Simulation summary

Compound  Case  Method  Remark  Franck–Condon shift d_FC in charge state +2, from the geometry of charge state +1 [eV]  Huang–Rhys factor in charge state +2, starting from the geometry of charge state +1  Effective phonon energy ħΩ in charge state +2, along the +2/+1 configuration coordinate [meV]  Franck–Condon shift d_FC in charge state +1, from the geometry of charge state +2 [eV]  Huang–Rhys factor in charge state +1, starting from the geometry of charge state +2  Effective phonon energy ħΩ in charge state +1, along the +2/+1 configuration coordinate [meV]
ferroelectric orthorhombic HfO2  oxygen-site carbon (CO), O site, CN = 4 (Hf), d_avg = 2.18 Å, M = 0 μB (q = +2), 1 μB (q = +1), metastable at q = +1  r²SCAN  it has rearranged away from the named sites; such values missed their lab check  1.11  37  24  1.01  33  25
sapphire (Al2O3)  copper interstitial defect (Cu_{i}), spin magnetic moments of 1 and 0 μB in charge states +2 and +1, respectively  DD-r2SCAN  such values missed their lab check  1.56  19  75  1.57  20  74